First-principles data

When a 6-layer stack of WSe2 in AbA BcB AbA BcB CaC AbA stacking (sites lettered from the bottom, anions in capitals) is calculated with DFT (LDA) (remark: not checked against measurements), the electrostatic potential offset of layer 2 relative to layer 1 (averaged over each layer's atoms, layers labelled from the bottom) is -49.7 mV, the electrostatic potential offset of layer 3 relative to layer 2 (averaged over each layer's atoms, layers labelled from the bottom) is 60.8 mV, the electrostatic potential offset of layer 4 relative to layer 3 (averaged over each layer's atoms, layers labelled from the bottom) is -63.6 mV, the electrostatic potential offset of layer 5 relative to layer 4 (averaged over each layer's atoms, layers labelled from the bottom) is -65.5 mV and the electrostatic potential offset of layer 6 relative to layer 5 (averaged over each layer's atoms, layers labelled from the bottom) is -78.3 mV. We ran rev-vdW-DF2 with spin-orbit coupling on 6-layer MoS2 with the layer registry AbA/BcB/CaC/BcB/CaC/AbA (stacking notation starts at the bottom, capitals mark anions) (remark: not checked against measurements) and found that its electrostatic potential offset of layer 2 relative to layer 1 (averaged over each layer's atoms, layers labelled from the bottom) is -53.0 mV, its electrostatic potential offset of layer 3 relative to layer 2 (averaged over each layer's atoms, layers labelled from the bottom) is -61.5 mV, its electrostatic potential offset of layer 4 relative to layer 3 (averaged over each layer's atoms, layers labelled from the bottom) is 60.4 mV, its electrostatic potential offset of layer 5 relative to layer 4 (averaged over each layer's atoms, layers labelled from the bottom) is -62.2 mV and its electrostatic potential offset of layer 6 relative to layer 5 (averaged over each layer's atoms, layers labelled from the bottom) is -71.5 mV.